monoclinic Bi4MgS7 [Cm, monoclinic] by r²SCAN+rVV10 shifted to the HSE06 gap → RI (λ = 589 nm, ⊥ ab plane) 3.62, refractive index at 589 nm for light polarized along a 3.95, index of refraction along b at a wavelength of 589 nm 4.38
AgHI2 [Pccm] by r²SCAN shifted to the HSE06 gap with spin–orbit coupling → refractive index at 589 nm for light polarized along a 2.33, index of refraction along b at a wavelength of 589 nm 2.32, refractive index at 589 nm for light polarized along c 2.07
CsTlTiBr6 [P312] by r²SCAN+rVV10 shifted to the HSE06 gap → no(589 nm) 2.57, refractive index at 589 nm for light polarized along c 2.08
rhombohedral RaIrF6 [R-3m, rhombohedral] by r²SCAN shifted to the HSE06 gap → no(589 nm) 1.74, refractive index at 589 nm for light polarized along c 1.76
monoclinic KTlAgF6 [C2, monoclinic] by r²SCAN shifted to the HSE06 gap → refractive index n for 589 nm light polarised at 35° to the c axis 1.46, RI at 589 nm (vibration direction 37° from a) 1.58, index of refraction along b at a wavelength of 589 nm 1.61
monoclinic Rb2Y2PaTe6 [C2/m, monoclinic] by r²SCAN+rVV10 shifted to the HSE06 gap → RI (λ = 589 nm, ⊥ ab plane) 2.29, refractive index at 589 nm for light polarized along a 2.57, index of refraction along b at a wavelength of 589 nm 2.57
monoclinic Rb2LaYTe4 [P2/m, monoclinic] by r²SCAN shifted to the HSE06 gap with spin–orbit coupling → RI (λ = 589 nm, ⊥ ab plane) 2.57, index of refraction along b at a wavelength of 589 nm 2.85, refractive index at 589 nm for light polarized along a 2.86
rhombohedral YBiCr2O6 [R3, rhombohedral] by r²SCAN+U shifted to the HSE06 gap → no(589 nm) 2.43, refractive index at 589 nm for light polarized along c 2.38